Simulation summary

crystal & symmetry & case & theory & remark & substitution energy [eV] \\
\hline
MgRh2 & Fd-3m & In substituting for Mg, 1 in 8 & optB88-vdW & doubtful: it includes the strain energy of another functional's geometry & 0.34 \\
MgGaAlSe$_{2}$Te$_{2}$ & P1 & Bi replacing Se (BiSe) (site 1 of 2), 1 in 10 & vdW-DF2 & doubtful: it includes the strain energy of another functional's geometry & 2.31 \\
tetragonal copper cadmium germanium selenide & - & Mg replacing Cu (MgCu), 1 in 8 & r2SCAN+SOC & doubtful: it includes the strain energy of another functional's geometry & -1.24 \\
NaRhSe$_{2}$ & R$\bar{3}$m & Ni replacing Rh (NiRh), 1 in 7 & PET-OMat-S (machine-learned potential) & - & 0.65 \\
Zr4TiNbN6 & P3m1 & O substituting for N (site 2 of 6), 1 in 24 & hybrid DFT (HSE06) & doubtful: it includes the strain energy of another functional's geometry & -1.46 \\
V$_{5}$Al$_{3}$ & C2/m & W replacing vanadium (W$_\text{V}$) (next to 4 Al and 8 V), 1 in 20 & hybrid DFT (HSE06) & - & 0.45 \\
ordered In$_{0.125}$Ga$_{0.875}$N & Pm & O replacing N (ON) (site 7 of 8), 1 in 16 & DFT (r2SCAN) & - & -0.80 \\
Mo$_{2}$PtC & P$\bar{3}$m1 & S replacing C (SC), 1 in 9 & DFT-PBEsol & - & 1.83 \\
Sc2AsSb & P4/mmm & Se substituting for As, 1 in 8 & PET-OMat-S (machine-learned potential) & - & -0.96 \\
RuRh$_{2}$Co$_{2}$Al$_{5}$ & Cm & Fe replacing Al (FeAl) (next to 6 Al, 3 Co, 4 Rh and 1 Ru), 1 in 15 & hybrid DFT (HSE06) & doubtful: the cells may be in different spin or electronic states, so their differences needn't come from the stated change & 0.43 \\
A15 triniobium aluminide & Pm$\bar{3}$n & Ta replacing Nb (TaNb), 1 in 24 & PET-OMAD-S (machine-learned potential) & - & 0.05 \\
WSnS$_{2}$Te$_{2}$ & Cm & As replacing Te (AsTe) (9-fold site), 1 in 12 & r2SCAN+rVV10+SOC & doubtful: it includes the strain energy of another functional's geometry & 0.11 \\
In3Ga5Te4Se4 & Pm & I substituting for Se (site 4 of 4), 1 in 8 & HSE06+D3(BJ) & doubtful: it includes the strain energy of another functional's geometry & 1.21 \\
Rb$_{3}$K$_{2}$CuSb$_{2}$ & R$\bar{3}$m & Ra replacing Rb (RaRb) (next to 3 Cu, 4 K, 4 Rb and 3 Sb), 1 in 12 & PET-MAD-S 1.6 (machine-learned potential) & - & 0.14 \\
Mg$_{5}$Sc$_{3}$ & Cmmm & Mn replacing Sc (MnSc) (14-fold site), 1 in 12 & optPBE-vdW & doubtful: it includes the strain energy of another functional's geometry & 1.01 \\
Sn$_{5}$Te$_{6}$ & C2/m & P replacing Te (PTe) (site 1 of 3), 1 in 18 & hybrid DFT (HSE06) & doubtful: it includes the strain energy of another functional's geometry & 1.02 \\